- Ba2Ca2P2O in #139: r²SCAN+rVV10 atomic volume 25.4 Å3/atom
- K6Au3Bi in #225: DFT-r2SCAN atomic volume 53.2 Å3/atom